crystal & symmetry & system & method & remark & result \\
\hline
hydroxylated monoclinic-phase HfO$_2$(001) at 7.6 bridging OH per nm² & - & reaction O-H* + O-TiCl3* → (O)2TiCl2* + HCl (later ligand exchange; following O-H* + TiCl4 → O-TiCl3* + HCl; the grafted Ti is bonded to two O and one OH of the surface), 1.06 nm² cell & r2SCAN+rVV10 & - & highest occupied level of the slab relative to the vacuum level before the reaction -7.74 eV; energy of the slab's lowest unoccupied state relative to the vacuum level before reaction -4.79 eV; vacuum-aligned highest occupied eigenvalue of the slab in the final state without any gas-phase product -6.93 eV; post-reaction slab LUMO (vs. vacuum, any volatile product removed) -4.43 eV \\
Si dangling bond with two Si and one O back bonds near the Si(001)/HfSiO$_4$ interface & - & 0.7 Å into the Si from interface 1, the upper (001) face of Si against HfSiO4, total charge 0, reaction: Si-H + HF → Si-F + H2 & r2SCAN & one path at one site in one model; not checked against measurements & energy of the reaction's starting structure, taking the isolated uncharged passivated site plus HF in vacuum as zero -0.01 eV; transition-state energy relative to the isolated neutral passivated site and gas-phase HF 0.47 eV; relative energy of the final state (zero = neutral passivated site alone + HF gas) -1.01 eV; reaction energy from isolated reactants to isolated products -1.27 eV \\
NbAl$_3$ (niobium trialuminide) & I4/mmm & copper diffusion by exchange with a vacancy, on Al's site, paired with a vacancy of Al, rich limits set by the pure elements or spontaneous vacancies, ignoring other compounds & optB86b-vdW on r2SCAN geometries & the same calculation in r2SCAN missed its lab check; diffusion in real samples may be far faster & Nb-rich activation energy for diffusion via equilibrium vacancies 3.18 eV; Al-rich activation energy for diffusion via equilibrium vacancies 3.74 eV \\
anatase TiO2 with 2 Mg for Ti and 4 Sb for Ti in 12 formula units & - & lowest arrangement found, stress-free, space group P-1 & HSE06 on r2SCAN+rVV10 geometries & not checked against measurements & computed energy gap 4.64 eV \\
the reaction CoI* → Co* + I* on Co/Si-terminated CoSi2(110) & - & - & optB88-vdW//rev-vdW-DF2 & the same calculation in rev-vdW-DF2 missed its lab check & activation barrier relative to the adsorbed reactant 0.21 eV \\
Si diffusion along the Σ11 (332)[1-10] symmetric tilt grain boundary in bcc Mo & - & - & r2SCAN & this method missed its lab check & Q along [1$\bar{1}$0] (formation + migration) 3.07 eV; Q along [11$\bar{3}$] (formation + migration) 2.71 eV; activation energy in the easiest direction minus the bulk value -1.53 eV; difference between grain-boundary and bulk activation energies plus segregation energy (lowest-barrier direction) -2.21 eV \\
reaction Ti(N(CH3)2)2Cl2* → Ti(N(CH3)2)2Cl* + Cl* on Al-terminated γ-TiAl(110) precovered with 7.3 Cl per nm² & - & 1.37 nm² cell & harmonic transition-state theory on optB88-vdW//rev-vdW-DF2 & the same calculation in rev-vdW-DF2 missed its lab check on clean surfaces' barriers; the layer has a lower arrangement that the search missed; the saddle has no imaginary mode on a rigid slab; the surface itself rearranges; counts from the reactant's rearranged layer; the top may be too high, as its layer is in a higher form than the reactant's; the search may have missed a lower arrangement of the layer; may include a further rebuilding of the surface; the layer is metastable; any barrier to entering the layer is left out; may be too fast, as any rise to the separated fragments isn't counted & log10 of the reactive uptake coefficient at 300 °C, excluding site blocking by the layer -7.2 \\
gas-phase protolysis Co(EtCp)2 + HCl → Co(EtCp)Cl + EtCpH & - & EtCpH: 1-ethylcyclopentadiene & transition-state theory with Eckart tunneling on PBE0-D3(BJ)//ωB97X-D3(BJ) & the same calculation in ωB97M-V missed its lab check on rates; part of the path wasn't followed, so the barrier may be higher; needs a change of spin, so may be far slower & quartet-channel log₁₀[k$_{HPL}$/(cm³ molecule⁻¹ s⁻¹)] at 100 °C -18.4; quartet-channel log₁₀[k$_{HPL}$/(cm³ molecule⁻¹ s⁻¹)] at 200 °C -17.2; quartet-channel log₁₀[k$_{HPL}$/(cm³ molecule⁻¹ s⁻¹)] at 300 °C -16.4; quartet-channel log₁₀[k$_{HPL}$/(cm³ molecule⁻¹ s⁻¹)] at 400 °C -15.8 \\
OH-terminated α-cristobalite SiO$_2$(101) with 4.9 single Si-OH groups per nm² & - & band of the O-H stretch of weakly hydrogen-bonded OH bonded to Si (the higher in wavenumber of 2 such; 2 modes per cell) at the reacting site after the step O-H* + HfCp2Me2 → O-Hf(C5H5)2Me* + CH4, 1.6 nm² cell & r2SCAN+rVV10 & the product may have lower forms & mean bond distance of the stretching bonds 0.967 Å; longitudinal Cartesian force constant between the bonded atoms 47.6 eV/Å²; H···O hydrogen-bond length 2.42 Å \\
reaction of S(O)$_2$(OH)(OOH) with SiH(OH)(SiH$_3$)$_2$ in water to give H$_2$SO$_4$ and SiH(OH)(SiH$_3$)(OSiH$_3$) & - & undissociated molecules at 1 mol/L in pure water, no explicit solvent & ωB97M-V/C-PCM//B3LYP-D4 & checked against only a few measurements & free-energy change ΔG from reactants to products at 25 °C -550.6 kJ mol⁻¹ \\
CH$_2$NH* → CH$_2$N* + H* on the Al-terminated Ni$_2$Al$_3$(10$\bar{1}$1) surface & - & - & rev-vdW-DF2 & the surface itself rearranges & N-H separation at the saddle point for the dissociating bond 1.47 Å; magnitude of the imaginary frequency at the transition state in the rigid-slab approximation 1344 1/cm; net Bader charge on the adsorbate in the activated complex -2.23 e; ΔE$_{ZPE}$‡ for the forward reaction -0.20 eV \\
gaseous InF3(NCMe) & - & name: (acetonitrile)trifluoroindium & binary-encounter-Bethe (BEB) theory on G0W0 levels//ωB97X-D3(BJ) & not checked against measurements & Maxwellian electron-impact ionization rate coefficient at T$_e$ = 2 eV 7.7e-17 m³/s; Maxwellian electron-impact ionization rate coefficient at T$_e$ = 3 eV 1e-15 m³/s; Maxwellian electron-impact ionization rate coefficient at T$_e$ = 5 eV 9.7e-15 m³/s; Maxwellian electron-impact ionization rate coefficient at T$_e$ = 10 eV 6.6e-14 m³/s \\
cubic Y2O3 & Ia-3 & Zr on Y's site next to interstitial H, charge 0, C1 symmetry, atom: the defect's H, with 4 Y and 6 O as neighbours & r2SCAN & - & ω$_E$ (stiffest axis, all other atoms clamped) 1158 1/cm; Einstein wavenumber along the intermediate principal axis (all other atoms fixed) 1097 1/cm; lowest principal Einstein frequency of the atom with the rest of the lattice held fixed 914 1/cm \\
amorphous HfO2 on amorphous In3GaZn2O8 & - & O atom (bonded to 1 O at 1.45 Å and 2 Hf at 2.05 to 2.23 Å; bonded to the added O; 0.9 Å into the amorphous HfO2 from the interface) at interstitial O (charge 0; 1.0 Å into the amorphous HfO2 from the interface) in a stack & r2SCAN ΔSCF on HSE06 geometries & atoms' shifts narrowly missed their lab check; one small model of the interface & XPS binding-energy shift of O 1s from the same atom's defect-free value 2.42 eV \\
the reaction Al(Me-amd)Cl2* → AlCl2* + Me-amd* on Al/Ru-terminated RuAl(110) & - & Me-amd: N,N'-dimethylacetamidinate & r2SCAN+rVV10//rev-vdW-DF2 & the same calculation in rev-vdW-DF2 missed its lab check; the slab's lower magnetic state isn't used; the top lies below the separated reactants or products & activation barrier relative to the adsorbed reactant 0.08 eV; E$_{TS}$ − E(gas-phase reactant) -2.39 eV \\
bare rutile TiO2(110) & - & ordered monolayer of the amine C10H6F17N (R-NH2 → RNH2*, R = 1H,1H,2H,2H-perfluorodecyl), 2.61 molecules per nm², 1 per cell & rev-vdW-DF2 & this kind of calculation missed its lab check; sensitive to the slab's thickness; such tilts were far too large & θ$_{tilt}$ of the chains (vs surface normal) 51 ° \\
gas-phase reaction Zn(C2H5)2 → Zn(C2H5) + C2H5 & - & - & ωB97M(2)//PBE0-D3(BJ) & not checked against measurements & enthalpy change for the reaction at 298 K 283.2 kJ mol⁻¹ \\
an O vacancy with 2 Al in place of 2 Hf beside it near the interface of amorphous HfO2 on amorphous SiO2 & - & 1.2 Å into the amorphous HfO2 from interface 1 & HSE06 & one site in one model; a metastable level; the glass itself may hold the carrier; a nearby site is lower; a lower state of another sort isn't counted; includes a wider rearrangement of the stack; this method missed its lab check & -1/-2 CTL referenced to the VBM of amorphous HfO$_2$ 4.61 eV \\
A-lanthana & - & Zr$_{La}$-H$_{i}$, charge +2, on the O site with 4 La at 2.37 to 2.45 Å, atom: Zr with 5 O at 2.03 to 2.14 Å and 1 H at 2.51 Å, part of the defect & HSE06 ΔSCF on r2SCAN geometries & such values missed their lab check, which had only other elements & Zr 3d BE shift referenced to the zirconium-on-lanthanum defect with charge +1 -0.09 eV \\
GaAs (gallium arsenide) & - & Ag$_{Ga}$, net spin 1 μB at charge -1 and 0 μB at charge -2 & r2SCAN & such values missed their lab check & Franck–Condon energy E$_{FC}$ in final charge state -1, from the ground-state geometry of initial charge state -2 0.08 eV; Huang–Rhys factor on the q = -1 potential energy surface, starting from the q = -2 structure 5.2; effective phonon energy ħΩ in charge state -1, along the -1/-2 configuration coordinate 13 meV; Franck–Condon energy E$_{FC}$ in final charge state -2, from the ground-state geometry of initial charge state -1 0.09 eV; Huang–Rhys factor on the q = -2 potential energy surface, starting from the q = -1 structure 5.7; effective phonon energy ħΩ in charge state -2, along the -1/-2 configuration coordinate 13 meV \\
polar orthorhombic (Pca21) ZrO2 with Ce on 12.5% of the cation sites & - & (111) film at +2% biaxial strain, one quasi-random Zr28Ce4O64 cell, uniform polarization reversal with the polar and spacer layers swapping roles & r2SCAN & not checked against measurements & switching barrier E$_b$ 16.5 meV per formula unit; E$_{reversed}$ − E$_{initial}$ (dopants fixed in place) 5.4 meV per formula unit; spontaneous polarisation along c, taken as half the switched charge 39.5 μC/cm² \\
substrate-free Hf$_{0.5}$Zr$_{0.5}$O$_2$ film 8 cation layers thick, cut parallel to the (112) plane of the tetragonal P42/nmc crystal & - & indexed on a 3.6 × 3.6 × 5.2 Å cell, Hf and Zr in alternate planes, with 1 × (O replaced by 2 Cl) on each face per 37 Å² cell & r2SCAN+rVV10 & not checked against measurements; it may have no barrier to the lower form; only metastable; the k-mesh can miss a band edge & E$_{vac}$ − E$_{CBM}$(bulk) at the surface with the higher vacuum level 4.50 eV; bulk-based EA of the surface with the lower E$_{vac}$ 4.39 eV \\
IrO$_2$ (iridium oxide) & P4$_2$/mnm & Zn solute, rich limits set by the pure elements or spontaneous vacancies, ignoring other compounds & optB86b-vdW on r2SCAN geometries & not checked against measurements; this route is in doubt & equilibrium activation energy for diffusion by the interstitial mechanism, relative to its most stable site (Ir-rich limit) 3.34 eV; equilibrium activation energy for diffusion by the interstitial mechanism, relative to its most stable site (O-rich limit) 6.18 eV \\
gas-phase silyl group transfer between BBr$_3$ and SiHCl$_3$ producing BBr$_2$SiCl$_3$ and HBr & - & - & transition-state theory with Eckart tunneling on r2SCAN-D4//ωB97X-D3(BJ) & not checked against measurements & log₁₀[k$_∞$(100 °C)/(cm³ molec⁻¹ s⁻¹)] -34.4; log₁₀[k$_∞$(200 °C)/(cm³ molec⁻¹ s⁻¹)] -30.3; log₁₀[k$_∞$(300 °C)/(cm³ molec⁻¹ s⁻¹)] -27.6; log₁₀[k$_∞$(400 °C)/(cm³ molec⁻¹ s⁻¹)] -25.7 \\